Simulation summary

r2SCAN meta-GGA run on K2CuAl3F12 (space group R-3m) finished: average atomic basin volume of potassium from Bader analysis = 22.0 Å³, average atomic basin volume of copper from Bader analysis = 12.9 Å³, average atomic basin volume of aluminum from Bader analysis = 3.0 Å³, average atomic basin volume of fluorine from Bader analysis = 14.2 Å³
r2SCAN meta-GGA run on rhombohedral Mg3OsO6 (space group R-3) finished: ΔH_f = -2.2 eV/atom
r²SCAN+rVV10 run on tetragonal WOBr4 (space group I4) finished: elastic constant C16 = 2.0 GPa
r2SCAN meta-GGA run on rhombohedral La6CrO12 (space group R-3) finished: energy separation between the two highest valence bands = 0.01 eV
r2SCAN meta-GGA run on tetragonal BaMgIn2Al (space group I-4m2) finished: free-carrier plasma energy without interband screening = 3.87 eV, unscreened plasma energy (minimum over polarisation directions) = 2.58 eV, first (lowest) plasmon energy = 10.81 eV, −ε′/ε″ (633 nm) = 0.01, solar absorptivity of the opaque material = 43 %, luminous transmittance T_lum for a 10 nm thin film = 20 %
r2SCAN meta-GGA run on rhombohedral Sc4Rh2PdZn (space group R-3m) finished: reflectance trough wavelength = 470 nm, reflectivity at the dip = 29 %
r2SCAN meta-GGA run on monoclinic NaBaB5O9 (space group P2_1/c) finished: n-type DOS effective mass = 0.73 m₀, effective conduction band density of states (300 K) = 1.6e+19 cm^-3, E_CB2 − E_CB1 = 0.45 eV, effective mass (holes) = 33 m₀, valence band DOS mass = 21 m₀, N_v at 300 K = 2.5e+21 cm^-3
r2SCAN meta-GGA run on BaLa5Zn6 (space group Cmmm) finished: ΔH_f = -0.3 eV/atom
r2SCAN meta-GGA run on rhombohedral Ba2Sr(PO4)2 (space group R-3m) finished: energy separation between the two highest valence bands = 0.00 eV
r2SCAN meta-GGA run on Sc2PtCuGa4 (space group Amm2) finished: Cu–Ga nearest-neighbor distance = 2.50 Å, Ga–Ga nearest-neighbor distance = 2.51 Å, Pt–Ga nearest-neighbor distance = 2.55 Å, Sc–Cu nearest-neighbor distance = 2.77 Å, Sc–Pt nearest-neighbor distance = 2.79 Å
r2SCAN meta-GGA run on tetragonal Sr2AuAl7 (space group P4mm) finished: plasma energy = 3.96 eV, root-mean-square Fermi velocity = 7.01 ×10⁵ m/s, ρ_0λ product = 23.5 ×10⁻¹⁶ Ω m², minimum plasma energy ħω_p = 2.00 eV, largest principal plasma frequency = 4.64 eV, product of bulk resistivity and mean free path (ρ_0λ) along the optimal axis = 17.8 ×10⁻¹⁶ Ω m²
HSE06 hybrid DFT run on tetragonal K4Cu3F10 (space group I4/mmm) finished: calculated minimum vertical gap between the valence and conduction bands = 2.26 eV
r²SCAN+SOC run on monoclinic C15H11N3O4S (space group P2_1) finished: spin-splitting energy ΔE (VB) = 0.00 meV, spin-splitting energy ΔE (CB) = 0.00 meV
r2SCAN meta-GGA run on cubic LaTi2Al20 (space group Fd-3m) finished: ε″ (interband, 0.5 eV) = 121, ε″ (interband, 0.75 eV) = 152, ε″ (interband, 1 eV) = 103, ε″ (interband, 1.25 eV) = 74, ε″ (interband, 1.5 eV) = 45, ε″ (interband, 2 eV) = 27
r2SCAN meta-GGA run on monoclinic Li3PaSe4 (space group P2/c) finished: pressure coefficient of the band gap dE_g/dP = -5.8 meV/GPa, calculated ∂E_g/∂(ln V) = 0.20 eV, calculated dE_g^dir/d ln V = 0.61 eV, modulus of hydrostatic compression = 34.5 GPa
r2SCAN meta-GGA run on Ag3InGa2 (space group Pmmn) finished: L* (CIELAB colour) = 90, a* = 0.00, yellowness (b*) = 0.00, chroma (C*_ab) = 0.00